ordered CdS₀.₆Te₀.₄ in I4̄m2, -2.25% [001] uniaxial strain
functional: revPBE0
calculated minimum direct energy gap: 2.157 eV

zinc-blende magnesium telluride, -1% [001] uniaxial strain
functional: evGW@r2SCAN
calculated minimum direct energy gap: 4.404 eV
experiment: unstrained MgTe (zincblende, F-43m): band gap = 3.4 eV (direct, low temperature)

Al₂B₂AsP₃ in Pm
functional: PBEsol
calculated minimum direct energy gap: 0.604 eV

Sr₂GeO₄ (strontium orthogermanate) in P2₁/m, external pressure of 6 GPa
functional: AM05
calculated minimum direct energy gap: 4.094 eV